Calculations on Ca4FeNi2C5 (space group C2/m) with r²SCAN (remark: not the ground state) yield a net moment of 0.23 μB/atom.
Calculations on BaCaCoN2 (space group C2/m) with PBEsol yield a net moment of 0.20 μB/atom.
Calculations on the CmCl3 (0001) surface (space group P63/m) (film thickness 6.2 Å) with optPBE-vdW yield a net moment of 1.75 μB/atom.
With BEEF-vdW, we obtain for LaY2Fe2Ni7 (space group C2) a net moment of 0.50 μB/atom.
Calculations on VSn2S4Se2 (space group C2/m) with rev-vdW-DF2 yield a net moment of 0.11 μB/atom.
With r²SCAN, we obtain for FeIr2Ni8 (space group C2/m) a net moment of 0.92 μB/atom.
Calculations on the EuZn2Sn2 (100) surface (space group P4/nmm) (film thickness 4.5 Å) with PBEsol+SOC yield a net moment of 1.35 μB/atom.
With optPBE-vdW, we obtain for a thin (100)-oriented layer of BaNiO2 (~14 Å thick, outermost O replaced by Se) a net moment of 0.04 μB/atom.
Calculations on the (100) surface of Na2SrCoO4 (space group I-4) (8.5 Å film) with PBEsol yield a net moment of 0.38 μB/atom.
Calculations on GdCuO2 (space group R-3m) with HSE06 yield a net moment of 1.75 μB/atom.
Calculations on Ag2Cu3F8 (space group C2/m) with r2SCAN+rVV10 yield a net moment of 0.23 μB/atom.
Calculations on the NaTl2CrCl6 (11-20) surface (space group P-3m1) (film thickness 6.9 Å) with r2SCAN+rVV10 yield a net moment of 0.30 μB/atom.
Calculations on the tetragonal GdNbO4 (001) surface (film thickness 5.5 Å) with N12 yield a net moment of 1.17 μB/atom.
With HSE12, we obtain for the Co2Al3 (10-11) surface (space group R-3m) (film thickness 4.7 Å) a net moment of 0.60 μB/atom.
Calculations on the LaCoSb2 (101) surface (space group P4/nmm) (film thickness 8.0 Å) with HSE03 yield a net moment of 0.44 μB/atom.
With MGGAC, we obtain for the (110) surface of Fe3Ge (space group Fm-3m) (6.0 Å film) a net moment of 2.05 μB/atom.